compound & space group & case & functional & remark & result \\
\hline
W (tungsten) & Im$\bar{3}$m, cubic & substrate-free layer, 0.22 nm thick, parallel to the (110) plane, 1-atom-thick layer & r²SCAN & - & density of states at the Fermi level 1.60 states/(eV atom) \\
MoSi$_2$ (molybdenum disilicide) & I4/mmm, tetragonal & substrate-free layer, 0.91 nm thick, parallel to the (110) plane, 4 monolayers & RPBE on rescaled r2SCAN geometries & - & density of states at the Fermi level 0.355 states/(eV atom) \\
Ni5Al3 & Cmmm & randomly placed Al atoms on Ni sites, 6.2 per 100 lattice sites, or 10% of the Ni sites & GGA-PBEsol & - & density of states at the Fermi level 0.53 states/(eV atom) \\
Ta (tantalum metal) & Im$\bar{3}$m, cubic & H atoms dispersed at random in the lattice interstices, concentration of 6.0 per 100 host sites & LDA on PBEsol geometries & - & density of states at the Fermi level 1.1 states/(eV atom) \\
NiSi2 & Fm-3m & free-standing 1.34 nm diameter [110] nanowire, 41 atoms per repeat, as Ni14Si27 & RPBE on rescaled r2SCAN geometries & - & density of states at the Fermi level 0.191 states/(eV atom) \\
Al3Sc & Pm-3m & randomly placed Al atoms on Sc sites, 2.9 per 100 lattice sites, or 12% of the Sc sites & LDA on PBEsol geometries & - & density of states at the Fermi level 0.38 states/(eV atom) \\
RhSi (rhodium silicide) & P2$_1$3, cubic & unsupported Ø 1.15 nm nanowire with [100] axial orientation, made, 38 atoms/cell, cell formula Rh$_{19}$Si$_{19}$ & r²SCAN & - & density of states at the Fermi level 0.440 states/(eV atom) \\
Mo$_3$Si (trimolybdenum silicide) & Pm$\bar{3}$n, cubic & random vacancies on the Si sublattice, concentration 25% on the silicon sublattice, 6.2 per 100 sites overall & GGA-PBEsol & - & density of states at the Fermi level 0.43 states/(eV atom) \\
CoSi$_2$ (cobalt disilicide) & Fm$\bar{3}$m, cubic & C atoms dispersed at random in the lattice interstices, 12.1 per 100 host sites, initial site from a DFT search & r2SCAN on PBEsol geometries & the interstitials may not be on their most stable site; the lattice partly rebuilt itself on relaxing; some light atoms bonded to each other; not fully relaxed & density of states at the Fermi level 0.25 states/(eV atom) \\
TiN & Fm-3m & free-standing 0.98 nm diameter [110] nanowire, 24 atoms per repeat, as Ti12N12 & r²SCAN & a lower magnetic state may have been missed; magnetic here, unlike the bulk, perhaps spuriously & density of states at the Fermi level 0.292 states/(eV atom) \\
NiSi & Pnma & free-standing 1.84 nm thick (010) film, 11 atomic layers, with 3.5 F atoms/nm² adsorbed in an ordered layer on the top face & RPBE on rescaled r2SCAN geometries & - & density of states at the Fermi level (per atom of the conductor) 0.358 states/(eV atom) \\
Nb (niobium metal) & Im$\bar{3}$m, cubic & substrate-free layer, 1.16 nm thick, parallel to the (100) plane, 7 monolayers & RPBE on rescaled r2SCAN geometries & - & density of states at the Fermi level 1.14 states/(eV atom) \\
TiSi2 & Fddd & randomly placed P atoms on Si sites, 11.9 per 100 lattice sites, or 18% of the Si sites & r2SCAN on PBEsol geometries & - & density of states at the Fermi level 0.22 states/(eV atom) \\
Ru (ruthenium metal) & P6$_3$/mmc, hexagonal & substrate-free layer, 1.22 nm thick, parallel to the (11$\bar{2}$0) plane, 9 monolayers & PBEsol + non-self-consistent spin-orbit coupling on rescaled r2SCAN geometries & functionals differ widely on its moments & density of states at the Fermi level 1.14 states/(eV atom) \\
NiAl (nickel monoaluminide) & Pm$\bar{3}$m, cubic & site-exchange disorder, long-range order parameter S = 0.91, with 1 fully ordered and 0 fully disordered & GGA-PBEsol & - & density of states at the Fermi level 0.41 states/(eV atom); energy above the perfect crystal 0.061 eV/atom \\
NbAs (niobium arsenide) & I4$_1$md, tetragonal & unsupported Ø 0.8 nm nanowire with [110] axial orientation, made, 14 atoms/cell, cell formula Nb$_7$As$_7$ & r²SCAN & partly reconstructed from the ideal cut; another spin state competes & density of states at the Fermi level 0.445 states/(eV atom) \\
HfN (hafnium mononitride) & Fm$\bar{3}$m, cubic & random substitution of nitrogen by oxygen, concentration 24% on the nitrogen sublattice, 12.0 per 100 sites overall & GGA-PBEsol & - & density of states at the Fermi level 0.30 states/(eV atom) \\
Mo (molybdenum) & Im$\bar{3}$m, cubic & N atoms dispersed at random in the lattice interstices, concentration of 12.0 per 100 host sites & LDA on PBEsol geometries & - & density of states at the Fermi level 0.70 states/(eV atom) \\
Ni2Si & Pnma & randomly placed interstitial O atoms, 3.1 per 100 lattice sites & LDA on PBEsol geometries & - & density of states at the Fermi level 0.42 states/(eV atom) \\
Ag (elemental silver) & Fm$\bar{3}$m, cubic & unsupported Ø 0.78 nm nanowire with [110] axial orientation, made, 8 atoms in one repeat length & r²SCAN & - & density of states at the Fermi level 0.264 states/(eV atom) \\
CoSi (cobalt monosilicide) & P2$_1$3, cubic & substrate-free layer, 0.66 nm thick, parallel to the (100) plane, 12 atomic layers, both surfaces ending in Co/Si, truncated 0.87 Å above the next Co/Si layer, ordered top-side N adsorbate layer, 5.2 × 10¹⁴ atoms/cm² & RPBE on rescaled r2SCAN geometries & functionals differ widely on its moments & density of states at the Fermi level (per atom of the conductor) 0.752 states/(eV atom) \\
Pd2Si & P-62m & randomly placed Pd vacancies, 12.2 per 100 lattice sites, or 18% of the Pd sites & LDA on PBEsol geometries & a cell changed shape, which a film might not allow & density of states at the Fermi level 0.24 states/(eV atom) \\
Cu$_3$Al & Pmmn, orthorhombic & random substitution of aluminum by copper, concentration 25% on the aluminum sublattice, 6.2 per 100 sites overall & GGA-PBEsol & - & density of states at the Fermi level 0.30 states/(eV atom) \\
Al (aluminum) & Fm$\bar{3}$m, cubic & substrate-free layer, 0.69 nm thick, parallel to the (111) plane, 3 monolayers & r²SCAN & - & density of states at the Fermi level 0.390 states/(eV atom) \\
IrSi & Pnma & antisite disorder, long-range order parameter 0.90, where 1 is ordered and 0 random & GGA-PBEsol & a cell changed shape, which a film might not allow & density of states at the Fermi level 0.31 states/(eV atom); energy above the perfect crystal 0.102 eV/atom \\
CuAl$_2$ (copper dialuminide) & I4/mcm, tetragonal & substrate-free layer, 0.75 nm thick, parallel to the (101) plane, 12 atomic planes, both surfaces ending in Al 0.34 Å above the adjacent Cu plane as cut, ordered H overlayer adsorbed on the upper surface at a coverage of 4.3 atoms nm⁻² & RPBE on rescaled r2SCAN geometries & - & density of states at the Fermi level (per atom of the conductor) 0.397 states/(eV atom) \\
RuAl (ruthenium aluminide) & Pm$\bar{3}$m, cubic & substrate-free layer, 2.95 nm thick, parallel to the (110) plane, 14-atomic-layer slab, ordered F adsorption on the top side at a coverage of 7.9 × 10¹⁴ atoms/cm² & PBEsol on rescaled r2SCAN geometries & functionals differ widely on its moments & density of states at the Fermi level (per atom of the conductor) 0.808 states/(eV atom) \\
TaN (tantalum mononitride) & P$\bar{6}$m2, hexagonal & substrate-free layer, 1.3 nm thick, parallel to the (0001) plane, atomic layers: 9, termination: Ta on both faces & r²SCAN & magnetic here, unlike the bulk, perhaps spuriously; functionals differ widely on its moments; another spin state competes & density of states at the Fermi level 0.279 states/(eV atom) \\
PtSi (platinum silicide) & Pnma, orthorhombic & random vacancies on the Si sublattice, concentration 24% on the silicon sublattice, 12.0 per 100 sites overall & LDA on PBEsol geometries & the perfect host distorts too; a cell changed shape, which a film might not allow & density of states at the Fermi level 0.32 states/(eV atom) \\
amorphous phase of Ir$_{65}$O$_{35}$ & - & melt-and-quench method & LDA on PBEsol geometries & its elements have begun to separate, so it may depend on the cell's size; a learned potential made the glass & density of states at the Fermi level 0.84 states/(eV atom) \\
Al$_3$Ti (titanium trialuminide) & I4/mmm, tetragonal & random substitution of aluminum by titanium, D0₂₂ structure, 12.0 defects per 100 lattice sites, i.e. 16% of the Al sublattice & LDA on PBEsol geometries & - & density of states at the Fermi level 0.75 states/(eV atom) \\
Pt (platinum) & Fm$\bar{3}$m, cubic & substrate-free layer, 0.78 nm thick, parallel to the (100) plane, 4 monolayers & GGA-PBEsol & - & density of states at the Fermi level 1.78 states/(eV atom) \\